crystal, symmetry, method, remark, magnetic moment [μB per atom]
N6ScTa3, Cm, DFT (r2SCAN), -, 0.00
BaBiSnF7, P-1, r2SCAN+rVV10, -, 0.00
CaFeMo, Pmmn, DFT (r2SCAN), the magnetic order is undecided, 0.00
ScSi3Y3, P63/mcm, DFT (r2SCAN), -, 0.00
molybdenum monocarbide, I41md, DFT (r2SCAN), -, 0.00
VRuAs, P-62m, DFT (r2SCAN), -, 0.00
CoPb, P4/nmm, DFT (r2SCAN), the magnetic order is undecided, 0.91
AuO4Ta, P42/mcm, DFT (r2SCAN), -, 0.00
Au3MnZr12, Fm-3, DFT (PBEsol), -, 0.00
ErZn2, P6/mmm, DFT (r2SCAN), 4f moments left out, 0.00
Mo2O5Sr, P2/m, DFT (r2SCAN), -, 0.00
Cr7Ge, P4/nmm, DFT (r2SCAN), -, 0.25
Ge2SiP4, Pbam, r2SCAN+rVV10, -, 0.00
Mg2Se5Ti2, C2/m, r2SCAN+rVV10, the magnetic order is undecided, 0.22
Fe3Ir2Sb3Ti4, R3m, DFT (r2SCAN), the magnetic order is undecided, 0.27
Cr4Si3, P-1, DFT (r2SCAN), the magnetic order is undecided, 0.17
In2N4W, Cmcm, DFT (r2SCAN), -, 0.00
NScZr, P3m1, DFT (r2SCAN), -, 0.00
AlNi2Si, P63/mmc, DFT (r2SCAN), -, 0.00
FeTeSe, Pmn21, DFT (r2SCAN), -, 0.00
AsP, P213, DFT (r2SCAN), -, 0.00
Ag2AlBO4, P21, DFT (r2SCAN), -, 0.00
AuPSr, P63/mmc, DFT (r2SCAN), -, 0.00
AgMoO5Sc, Pca21, DFT (r2SCAN), -, 0.00
BeAl2Ge2As4, I41/amd, r2SCAN+rVV10, -, 0.00
Ag2O4SnSr, C2/m, DFT (r2SCAN), -, 0.00
P2SZn4, P43212, r2SCAN+rVV10, -, 0.00
Nb2SeS2, C2, r2SCAN+rVV10, -, 0.00
Ag2AsIn, P4/nmm, r2SCAN+rVV10, -, 0.00
iron monosulfide, P2/c, DFT (r2SCAN), -, 0.00
IrMn5Ti6, Immm, DFT (r2SCAN), -, 0.28
Be2S3Zn, P21, r2SCAN+rVV10, -, 0.00